Calculated properties

Crystal, Case, Theory, Remark, Result
monoclinic hafnium(IV) oxide, "Ba-W pair (Ba(Hf)–W(Hf)), charge -1, spin 1/2, about C1 symmetry, nucleus: O with 1 W at 2.11 Å and 3 Hf at 2.17 to 2.36 Å, 2.11 Å from the atom with the most spin", DD-PBE0 on HSE06 geometries, -, isotropic hyperfine interaction with the oxygen-17 nucleus -0.68 MHz; ¹⁷O anisotropic hfi parameter (A∥ − a)/2 -7.02 MHz; ¹⁷O quadrupolar coupling constant C_Q -1.75 MHz; atomic spin population (Voronoi partitioning) 0.057 electrons
decomposition of surface-bound SiH2I2 to surface-bound SiHI2 and H on Si-terminated IrSi(011) (b < a < c) bearing an Ir precoverage of 19.1 per nm², periodic surface cell of 1.57 square nanometres, rev-vdW-DF2, the saddle has no imaginary mode on a rigid slab; the surface itself rearranges, length of the breaking Si-H bond in the transition state 1.60 Å; total net Bader charge of the adsorbed species in the TS geometry 0.33 e; ZPE(TS) − ZPE(reactant state) -0.06 eV